DFT results

Q: What does LAK on r2SCAN geometries give for an O atom (bonded to 4 In; 2.83 Å from the defect) at an O vacancy (charge +2; the missing O was bonded to 4 In; nearest metals In at 2.2 Å, In at 2.4 Å, In at 2.6 Å, In at 2.7 Å and In at 3.5 Å) in amorphous In-Ga oxide (In:Ga = 2:1) (remark: such values missed their lab check; a learned potential made the glass)?
A: The quadrupole coupling C_Q of ¹⁷O is 2.60 MHz.

Q: What does rev-vdW-DF2 on r2SCAN+rVV10 geometries give for the reaction Si-N + H2 → Si-H + H-N of one molecule with one Si-N bond in non-crystalline SiCN hydrogenated to 21 at.% H (cell formula Si46N32C26H28) (one bond chosen as representative, 1.79 Å long, coordination 4 N at the attacked Si and 3 Si at the leaving N, angles to the bond at that N 115° and 124°) (remark: not checked against measurements; the glass is a bond-switching model; this glass's gap and easiest reactions may be those of defects)?
A: The energy of the molecule beside the bond before it reacts (relative to the free gas and the empty glass) is 0.48 eV.

Q: What does r2SCAN on r2SCAN+rVV10 geometries give for the reaction Si-H + H2 → Si-H + H2 of one molecule with one Si-H bond in SiN:H (Si-rich, amorphous, H content 13 at.%, model Si52N56H16) (one typical site, r(Si–H) = 1.48 Å, CN of attacked Si = 1 H + 3 N, CN of leaving H = 1 Si) (remark: not checked against measurements; the glass is a bond-switching model)?
A: The energy of the molecule beside the bond before it reacts (relative to the free gas and the empty glass) is 0.02 eV.

Task: estimate the r2SCAN+rVV10 result for zinc-blende-type GaN alloyed with Be and Hf at cation fractions of 12.5% and 12.5%, respectively (unstressed, disorder represented by a single Ga36Be6Hf6N48 quasirandom cell).
Answer: mean Bader charge of Ga 1.63 e, mean Bader charge of Hf 2.31 e, mean Bader charge of Be 1.73 e and mean Bader charge of N -1.73 e

Q: What does DFT (r2SCAN) give for an O atom (bonded to 2 Ga and 1 Zn; 3.29 Å from the defect) at an O vacancy with one H 2.4 Å away (charge -1; as H on metal; the missing O was bonded to 1 Ga and 2 Zn; the metals nearest to the vacant site are Ga at 1.4 Å, Zn at 1.6 Å, Zn at 1.7 Å, Ga at 3.3 Å and Ga at 3.4 Å) in amorphous gallium-zinc oxide (1:1 Ga:Zn) (remark: not checked against measurements; a learned potential made the glass; metals trap two of the electrons; without the cell's charged background, about 0.2 eV higher per unit of positive charge; with the core hole its sign may differ)?
A: The initial-state O 1s binding-energy shift (relative to its element's mean in the defect-free film) is 0.15 eV and the initial-state O 1s binding-energy shift (relative to the same atom without the defect) is 0.04 eV.

Task: estimate the r2SCAN+rVV10 result for layered hexagonal (held flat) GaN with Gd on 33.3% of the cation sites (clamped to the wurtzite phase's (0001) plane at -3% biaxial strain, one quasi-random Ga32Gd16N48 cell) (remark: not checked against measurements).
Answer: energy relative to the wurtzite film 421.2 meV per formula unit

Q: What does DFT (r2SCAN) give for ZnO, layered hexagonal, buckling suppressed by constraint, Cd dopant on 25% of cation sites (epitaxial constraint: wurtzite-phase (0001), biaxial strain +1%, single quasirandom configuration, Zn36Cd12O48) (remark: not checked against measurements)?
A: The energy relative to the wurtzite film is 181.9 meV per formula unit.

Task: estimate the DD-PBE0 on HSE06 geometries result for a Pb substitutional on Si in β-silicon nitride (charge -1, spin 1/2, about Cs symmetry, nucleus: Si with 4 N at 1.65 to 1.76 Å, 3.04 Å from the atom with the most spin, mean of 2 alike) (remark: this charge is never the stable one; the isotropic part lacks core polarization).
Answer: isotropic ²⁹Si hyperfine coupling a 8.44 MHz and axial ²⁹Si hyperfine coupling b (A∥ = a + 2b) -0.73 MHz

Task: estimate the r2SCAN+rVV10 result for the band of the O-H stretch of hydrogen-bonded OH bonded to two Hf (one mode per cell) at the reacting site before the step O-H* + AlEt3 → O-AlEt2* + C2H6 on hydroxylated (-111) surface of monoclinic HfO2 with 2.3 terminal OH/nm² and 2.3 bridging OH/nm² (cell area 1.3 nm²) (remark: not checked against measurements).
Answer: infrared intensity (per cell, field normal to the surface) 38 km/mol

Q: What does PBEsol on HSE06 geometries give for La on Al's site next to Zr on Al's site in alpha-Al2O3 in R-3c (charge 0, spin 1/2, about C3 symmetry, nucleus: Al with 6 O at 1.83 to 2.00 Å, 2.89 Å from the atom with the most spin, mean of 3 alike)?
A: The quadrupole coupling eQVzz/h of ²⁷Al is 3.84 MHz and the net spin on the atom (in its Voronoi cell) is 0.003 electrons.

Task: estimate the DFT (r2SCAN) result for an O atom (bonded to 2 Ga and 1 Zn; 2.78 Å from the defect) at an O vacancy (charge +2; the missing O was bonded to 3 Ga; nearest metals Ga at 2.4 Å, Ga at 2.7 Å, Ga at 2.9 Å, Ga at 3.3 Å and Ga at 3.5 Å) in a-InGaZnO (In:Ga:Zn = 1:4:1) (remark: such values missed their lab check; a learned potential made the glass; the sign means little, as η is near 1).
Answer: quadrupole coupling C_Q of ¹⁷O 4.13 MHz and field-gradient asymmetry η 0.92

Task: estimate the optB88-vdW//rev-vdW-DF2 result for the reaction Ti(CH3)2Cp2* → Ti(CH3)2(Cp)* + (Cp)* on Si-terminated C54-TiSi2(111) precovered with 8.8 Cl per nm² (surface cell area 1.82 nm²) (remark: the same calculation in rev-vdW-DF2 missed its lab check on clean surfaces' barriers; the barrier may be far too high, as the path may not begin at the reactant's lowest pose; the surface itself rearranges; counts from the reactant's rearranged layer; the top may be too high, as its layer is in a higher form than the reactant's; may include a further rebuilding of the surface; a lower path may have been missed; only an estimate, as no saddle converged).
Answer: energy of the transition state relative to the gas-phase reactant 1.13 eV

Task: estimate the r2SCAN-D4/SMD//B3LYP-D4 result for the aqueous reaction with reactants H2O2 and Ge(OH)(OGeH3)3 and products Ge(OH)(OOH)(OGeH3)2 and GeH3(OH) (in pure water, 1 M undissociated molecules, continuum solvation only) (remark: checked against only a few measurements).
Answer: Gibbs energy of reaction at 25 °C 11.0 kJ/mol

Task: estimate the TASK on r2SCAN geometries result for crystalline BP (F-43m) containing 3.12 Si_P impurities per hundred P sites (1.3×10²¹ cm⁻³) (periodically doped with neutral impurities, r2SCAN cell parameters from before doping, excluding SOC) (remark: not checked against measurements).
Answer: Fermi level below the valence band edge 0.381 eV and Fermi level below the conduction band edge 1.768 eV

Task: estimate the r2SCAN+rVV10 result for the band of the umbrella of CH3 bonded to Si (3 modes per cell) at the reacting site before the step O-SiMe3* + ZnEt2 → O-ZnEt* + SiMe3Et (earlier: SiMe3(NMe2) binds at O-H and loses NMe2 as HNMe2) on α-cristobalite SiO2(101) with 4.9 single silanols per nm² (1.6 nm² cell) (remark: not checked against measurements).
Answer: infrared intensity (per cell, field normal to the surface) 18 km/mol

Q: What does DD-r2SCAN give for a Be substitutional on Ga complexed with a Ti substitutional on Ga in β-gallium oxide in C2/m (global-minimum configuration found for each charge state) (remark: not checked against measurements)?
A: The relaxation volume (charge +1, Fermi level at the valence band top) is -4.9 Å³ and the relaxation volume (charge +1, Fermi level at the conduction band bottom) is 2.3 Å³.